Computed values

PET-OMat-S (machine-learned potential) gives In_Ge (9-fold site) in Co2NiGe2 (#51) (1 in 12) a substitution energy E_sub of 0.9 eV.
MACE-MPA-0 (machine-learned potential) gives P substituting for O in RbAgO2 (C2/c) (1 in 16) a substitution energy E_sub of 2.6 eV.
r²SCAN+SOC gives Hf_Ti in InTi2N MAX phase (1 in 16) (remark: doubtful: it includes the strain energy of another functional's geometry) a substitution energy E_sub of 0.3 eV.
DFT-PBEsol gives N_S in In2BaS2Se2 (#66) (1 in 8) a substitution energy E_sub of 3.8 eV.